With PET-OMat-S (machine-learned potential), we obtain for RuCoNiCu2Al5 [Amm2] (-1.2% uniaxial strain along [001]) an energy relative to the unstrained structure of 1.206 meV atom⁻¹ and a σ_uniaxial (tensile > 0) of -2.498 GPa.

With PET-MAD-S 1.6 (machine-learned potential), we obtain for Pt₂Al₃ [P3̄m1] (-2% uniaxial strain along [11-20]) an energy relative to the unstrained structure of 3.728 meV atom⁻¹ and a σ_uniaxial (tensile > 0) of -3.696 GPa.

With vdW-DF, we obtain for W₃MoO₁₂ [Pmmm] (+1.6% biaxial strain in the (010) plane) an energy relative to the unstrained structure of 8.876 meV atom⁻¹ and a direction-averaged in-plane stress σip (positive for tension) of 6.131 GPa.

With PET-OMat-S (machine-learned potential), we obtain for lithium cyanamide [I4/mmm] (-0.5% biaxial strain in the (001) plane) an energy relative to the unstrained structure of 0.125 meV atom⁻¹ and a direction-averaged in-plane stress σip (positive for tension) of -0.336 GPa.

With r²SCAN, we obtain for Ga2Al3BAs6 [Cm] (-1.2% biaxial strain in the (010) plane) an energy relative to the unstrained structure of 3.523 meV atom⁻¹ and a direction-averaged in-plane stress σip (positive for tension) of -2.249 GPa.

With PBEsol, we obtain for BaCaTi2O6 [Amm2] (+3% biaxial strain in the (010) plane) an energy relative to the unstrained structure of 17.96 meV atom⁻¹ and a direction-averaged in-plane stress σip (positive for tension) of 7.651 GPa.

Calculations on C4Cl3CoO4Si [R3] (-0.75% uniaxial strain along [11-20]) with rVV10 yield an energy relative to the unstrained structure of 0.018 meV atom⁻¹ and a σ_uniaxial (tensile > 0) of -0.040 GPa.

With r²SCAN, we obtain for SrHg₂Ga₂ [P4/nmm] (+2% biaxial strain in the (110) plane) an energy relative to the unstrained structure of 5.555 meV atom⁻¹ and a direction-averaged in-plane stress σip (positive for tension) of 1.812 GPa.

Calculations on NiOF₃ [C2/m] (-2.4% uniaxial strain along [010], other dimensions held) with r²SCAN+rVV10 (remark: doubtful) yield an energy relative to the unstrained structure of 2.817 meV atom⁻¹.

Calculations on rhombohedral antimony telluride [R3̄m] (+3.6% shear strain between [11-20] and [1-100]) with r²SCAN+D3(BJ) yield an energy relative to the unstrained structure of 3.825 meV atom⁻¹ and a shear stress component of 1.039 GPa.

With PET-OMat-S (machine-learned potential), we obtain for InGa5Al2P2As6 [Fmm2] (-4.5% biaxial strain in the (001) plane, other dimensions held) an energy relative to the unstrained structure of 47.60 meV atom⁻¹ and a direction-averaged in-plane stress σip (positive for tension) of -7.944 GPa.

Calculations on Fe₉Al₈In₄ [P1] (+0.75% biaxial strain in the (100) plane) with SevenNet-l3i5 (machine-learned potential) yield an energy relative to the unstrained structure of 0.878 meV atom⁻¹ and a direction-averaged in-plane stress σip (positive for tension) of 1.235 GPa.

With MACE-MPA-0 (machine-learned potential), we obtain for ScInPbCl₆ [P312] (+0.5% uniaxial strain along [0001]) an energy relative to the unstrained structure of 0.026 meV atom⁻¹ and a σ_uniaxial (tensile > 0) of 0.048 GPa.

Calculations on TiNb₁₅ [Pm3̄m] (+2.4% biaxial strain in the (110) plane) with PET-OMAD-S (machine-learned potential) yield an energy relative to the unstrained structure of 5.898 meV atom⁻¹ and a direction-averaged in-plane stress σip (positive for tension) of 2.338 GPa.

Calculations on In₃GaTe₂Se₂ [R3m] (-1.2% biaxial strain in the (0001) plane) with r²SCAN+D3(BJ) yield an energy relative to the unstrained structure of 2.206 meV atom⁻¹ and a direction-averaged in-plane stress σip (positive for tension) of -0.945 GPa.

Calculations on InAl3PAs3 [Pmm2] (-1.6% uniaxial strain along [001]) with r²SCAN yield an energy relative to the unstrained structure of 1.370 meV atom⁻¹ and a σ_uniaxial (tensile > 0) of -1.139 GPa.

With PET-OMat-S (machine-learned potential), we obtain for Ru₇Co [Fm3̄m] (-0.8% biaxial strain in the (001) plane) an energy relative to the unstrained structure of 2.312 meV atom⁻¹ and a direction-averaged in-plane stress σip (positive for tension) of -3.493 GPa.

Calculations on CeNi₂P₂ [I4/mmm] (-1.6% biaxial strain in the (100) plane) with PBEsol yield an energy relative to the unstrained structure of 7.051 meV atom⁻¹ and a direction-averaged in-plane stress σip (positive for tension) of -5.190 GPa.

With PBEsol, we obtain for Ge₂STe [R3m] (-0.75% biaxial strain in the (0001) plane) an energy relative to the unstrained structure of 1.002 meV atom⁻¹ and a direction-averaged in-plane stress σip (positive for tension) of -0.869 GPa.

Calculations on Pb₅STe₄ [R3̄m] (+2.25% biaxial strain in the (11-20) plane) with GFN1-xTB (tight binding) yield an energy relative to the unstrained structure of 15.54 meV atom⁻¹ and a direction-averaged in-plane stress σip (positive for tension) of 3.720 GPa.

Calculations on LiH₃O₂ [C2/m] (-1.5% biaxial strain in the (001) plane) with rev-vdW-DF2 yield an energy relative to the unstrained structure of 0.820 meV atom⁻¹ and a direction-averaged in-plane stress σip (positive for tension) of -0.868 GPa.

With CHGNet 0.3.0 (machine-learned potential), we obtain for Hf4TiAl3 [Fmmm] (+4.5% biaxial strain in the (001) plane, other dimensions held) an energy relative to the unstrained structure of 48.68 meV atom⁻¹ and a direction-averaged in-plane stress σip (positive for tension) of 8.174 GPa.

With PBEsol, we obtain for cadmium metastannate [R3̄c] (+2% biaxial strain in the (0001) plane) (remark: doubtful: two programs disagree under PBEsol) an energy relative to the unstrained structure of 9.945 meV atom⁻¹.

Calculations on CdGa₄As₄Se [R3m] (+3% uniaxial strain along [11-20]) with PBEsol yield an energy relative to the unstrained structure of 5.692 meV atom⁻¹ and a σ_uniaxial (tensile > 0) of 2.617 GPa.

With PBEsol, we obtain for CeCoGeH [P4/nmm] (-2.4% biaxial strain in the (110) plane) an energy relative to the unstrained structure of 12.03 meV atom⁻¹ and a direction-averaged in-plane stress σip (positive for tension) of -5.506 GPa.

Calculations on AgAuCl4 [C2/m] (+3% uniaxial strain along [001]) with r²SCAN+D3(BJ) yield an energy relative to the unstrained structure of 1.744 meV atom⁻¹ and a σ_uniaxial (tensile > 0) of 0.812 GPa.

With vdW-DF3-opt1, we obtain for In₄Te₂SeS [R3m] (+0.75% biaxial strain in the (0001) plane) an energy relative to the unstrained structure of 0.579 meV atom⁻¹ and a direction-averaged in-plane stress σip (positive for tension) of 0.451 GPa.

Calculations on B1 cerium nitride (-1% biaxial strain in the (111) plane) with MACE-MPA-0 (machine-learned potential) yield an energy relative to the unstrained structure of 2.745 meV atom⁻¹ and a direction-averaged in-plane stress σip (positive for tension) of -2.752 GPa.

With HSE12, we obtain for AgCu₂In₅ [Cm] (-1.6% biaxial strain in the (001) plane) an energy relative to the unstrained structure of 3.472 meV atom⁻¹ and a direction-averaged in-plane stress σip (positive for tension) of -1.392 GPa.

Calculations on Ca3WO6 [P21/c] (+2.4% uniaxial strain along [100], other dimensions held) with CHGNet 0.3.0 (machine-learned potential) yield an energy relative to the unstrained structure of 3.796 meV atom⁻¹ and a σ_uniaxial (tensile > 0) of 3.786 GPa.

With PET-OMAD-S (machine-learned potential), we obtain for Rb2AgTlF6 [C2/m] (-1% uniaxial strain along [100]) an energy relative to the unstrained structure of 0.152 meV atom⁻¹ and a σ_uniaxial (tensile > 0) of -0.275 GPa.

With r²SCAN, we obtain for Pd2Co3Pt2Ni [I-4m2] (+1.5% biaxial strain in the (100) plane) (remark: doubtful) an energy relative to the unstrained structure of 1.773 meV atom⁻¹.